We ran r2SCAN+rVV10 on Ge4H8N2S2 (space group #15) and found that its mean distance between the germanium site and the 2 closest atoms is 1.525 Å.

We ran r2SCAN+rVV10 on PtGe2O4 (space group #14) and found that its mean distance between the germanium site and the 2 closest atoms is 1.859 Å.